Computed values

Q: What does rev-vdW-DF2 give for a 5-layer stack of H-MoTe2 in AbA BcB AbA BcB AbA stacking (sites lettered from the bottom, anions in capitals) (remark: not checked against measurements)?
A: The spacing between the facing atomic planes of layers 1 and 2 (from the bottom) is 3.441 Å, the spacing between the facing atomic planes of layers 2 and 3 (from the bottom) is 3.446 Å, the spacing between the facing atomic planes of layers 3 and 4 (from the bottom) is 3.446 Å and the spacing between the facing atomic planes of layers 4 and 5 (from the bottom) is 3.441 Å.

Q: What does HSE06//r2SCAN+rVV10 give for the reaction HBr(g) → HBr(surface, split or whole) on initially clean monoclinic ZrO2(-111) with 3.0 HBr per nm² adsorbed (1.33 nm² cell) (remark: not checked against measurements; a rebuilt layer, which a real surface needn't reach)?
A: The mean reaction energy (from zero up to this coverage) is -1.68 eV and the mean reaction energy (from 1.5 per nm² up to this coverage) is -1.50 eV.